Computed values

decomposition of H2O* to OH* + H* over Ru(10-15) in the presence of coadsorbed cyclopentadienyl (Cp) at 1.8 nm⁻², periodic surface cell of 1.69 square nanometres
functional: harmonic transition-state theory on RPBE//rev-vdW-DF2
remark: any barrier to entering the layer is left out
log10 of the reactive uptake coefficient at 300 °C, excluding site blocking by the layer: -6.4

the reaction MoO2Br2* → MoOBr2* + O* on Mo(321) precovered with 12.6 NH per nm², 1.11 nm² cell
functional: harmonic transition-state theory on r2SCAN+rVV10//rev-vdW-DF2
remark: the same calculation in rev-vdW-DF2 missed its lab check on clean surfaces' barriers; the barrier may be far too high, as the top wasn't joined to the reactant; no saddle, as the path falls straight to the products; may be too fast, as any rise to the separated fragments isn't counted
log10 of the reactive uptake coefficient at 300 °C, excluding site blocking by the layer: 0.0

CH3OH* decomposition to CH3O* and H* on the (211) face of iridium carrying 1.6 acetylacetonate groups per square nanometer, 1.82 nm² cell, acac: acetylacetonate
functional: harmonic transition-state theory on optB88-vdW//rev-vdW-DF2
remark: the same calculation in rev-vdW-DF2 missed its lab check on clean surfaces' barriers; the layer has a lower arrangement that the search missed; the barrier may be too high, as the path starts above the reactants' lowest state; the search may have missed a lower arrangement of the layer; any barrier to entering the layer is left out
log10 of the reactive uptake coefficient at 300 °C, excluding site blocking by the layer: -0.8